DFT results

MgPtSn [P-62m] | HSE06 | DOS near EF (about ±0.4 eV) 0.293 states/eV per atom
MgZnSiO4 [Cm], neutral vacancy on the silicon sublattice (VSi) (site 2 of 2), 28 atoms per supercell | r2SCAN (remark: doubtful) | largest on-site spin moment 1.345 μB